Crystal	System	Functional	Remark	Result
Al2O3/Ga-terminated GaAs(001)	O atom (bonded to 1 Al at 1.81 Å and 2 Ga at 1.91 Å; 1.9 Å from the defect's centre; 0.3 Å into the amorphous Al2O3 from the interface) at a Ga dangling bond (backed by two As and one O) (charge 0; spin moment 1 μB; 0.5 Å into the GaAs from the interface) in a stack	PBEsol ΔSCF on HSE06 geometries	atoms' shifts narrowly missed their lab check; one small model of the interface; the mean of any spin-split line	EB(O 1s, with defect) − EB(O 1s, same atom without defect) -0.19 eV
amorphous In-Zn oxide (In:Zn = 2:1)	O atom (neighbours In at 2.04 Å (which has 6 O), In at 2.08 Å (5 O), In at 2.23 Å (3 O); 2.43 Å from the defect) at an O vacancy with one H 2.8 Å away (charge -1; as H on metal; the missing O was bonded to 3 In; the metals nearest to the vacant site are In at 1.4 Å, Zn at 2.0 Å, Zn at 2.4 Å, In at 2.5 Å and Zn at 3.2 Å)	LAK ΔSCF on r2SCAN geometries	not checked against measurements; a learned potential made the glass; the structure isn't a minimum in HSE06; it may ionize in a larger cell; metals trap two of the electrons, and in HSE06 such forms are almost never as stable as charge +1; without the cell's charged background, about 0.2 eV higher per unit of positive charge	core-electron binding energy shift ΔCEBE of O 1s from the O mean in the defect-free film -0.19 eV
adsorbate-free Ru(0001)	O atom (bonded to C and Si) of intact adsorbed (3-aminopropyl)triethoxysilane, adsorption density 0.63 nm⁻²	RPBE ΔSCF on r2SCAN+rVV10 geometries	not checked against measurements; the hole is probably overscreened in this small cell; a charge-transfer final state, so the main line may lie higher	core-level O 1s binding-energy shift (relative to O bonded to C and Si in gaseous APTES, after adding the adsorbate-free surface's work function) 0.91 eV
amorphous Al2O3 surface at a coverage of 7.2 OH per nm²	O atom (bonded to C and Si, and to Al of the surface) of intact adsorbed SiPh(OMe)3, adsorption density 0.45 nm⁻²	r2SCAN ΔSCF on r2SCAN+rVV10 geometries	not checked against measurements; one small patch, and a learned potential made the glass; the surface is metastable, as it has a lower form	core-level O 1s binding-energy shift (relative to O bonded to C and Si in gaseous SiPh(OMe)3, 1.42 and 1.63 Å from its heavy neighbours) 1.01 eV; initial-state part of the O 1s shift (relative to O bonded to C and Si in gaseous SiPh(OMe)3, 1.42 and 1.63 Å from its heavy neighbours) 2.06 eV; final-state (screening) part of the O 1s shift (relative to O bonded to C and Si in gaseous SiPh(OMe)3, 1.42 and 1.63 Å from its heavy neighbours) -1.05 eV
amorphous In-Ga-Zn oxide (In:Ga:Zn = 5:1:3)	O atom (neighbours Zn at 1.98 Å (which has 4 O), In at 2.19 Å (5 O), In at 2.30 Å (4 O), In at 2.34 Å (6 O); 3.65 Å from the defect) at an O vacancy (charge 0; the missing O was bonded to 2 In and 2 Zn; nearest metals Zn at 1.5 Å, In at 1.9 Å, In at 2.0 Å, Zn at 2.9 Å and Zn at 3.5 Å)	LAK ΔSCF on r2SCAN geometries	not checked against measurements; a learned potential made the glass; the structure isn't a minimum in HSE06	core-electron binding energy shift ΔCEBE of O 1s from the O mean in the defect-free film -0.23 eV
amorphous indium zinc oxide with an atomic In:Zn ratio of 1:2	O atom (neighbours Zn at 1.87 Å (which has 4 O), Zn at 2.06 Å (4 O), In at 2.17 Å (6 O), Zn at 2.18 Å (4 O); 2.55 Å from the defect) at interstitial H (charge -1; as H on metal; nearest metals Zn at 1.6 Å, Zn at 1.7 Å, In at 2.8 Å, Zn at 2.8 Å and Zn at 3.3 Å)	r2SCAN ΔSCF	not checked against measurements; a learned potential made the glass; usually not the lowest form at this charge; without the cell's charged background, about 0.2 eV higher per unit of positive charge	core-electron binding energy shift ΔCEBE of O 1s from the O mean in the defect-free film -0.29 eV
amorphous gallium zinc oxide with an atomic Ga:Zn ratio of 1:1	O atom (of a hydroxyl; neighbours Ga at 1.86 Å (which has 4 O), Zn at 2.02 Å (4 O); H at 0.986 Å; 0.99 Å from the defect) at interstitial H (charge +1; as a hydroxyl; nearest metals Ga at 2.3 Å, Ga at 2.3 Å, Zn at 2.4 Å, Ga at 2.7 Å and Zn at 3.0 Å)	HSE06 ΔSCF on r2SCAN geometries	a learned potential made the glass; includes a lasting rearrangement of the glass; without the cell's charged background, about 0.2 eV higher per unit of positive charge	core-electron binding energy shift ΔCEBE of O 1s from the O mean in the defect-free film 1.16 eV
amorphous InGaZnO_x (In/Ga/Zn molar ratio 3/1/1)	O atom (of a hydroxyl; neighbours Zn at 1.91 Å (which has 5 O), In at 2.15 Å (6 O), In at 2.59 Å (6 O); H at 0.999 Å; 1.0 Å from the defect) at interstitial H (charge -1; as a hydroxyl; nearest metals Zn at 2.3 Å, In at 2.4 Å, In at 2.5 Å, In at 3.0 Å and In at 3.2 Å)	LAK ΔSCF on r2SCAN geometries	a learned potential made the glass; it may ionize in a larger cell; metals trap two of the electrons, and in HSE06 such forms are almost never as stable as charge +1; without the cell's charged background, about 0.2 eV higher per unit of positive charge	core-electron binding energy shift ΔCEBE of O 1s from the O mean in the defect-free film 0.86 eV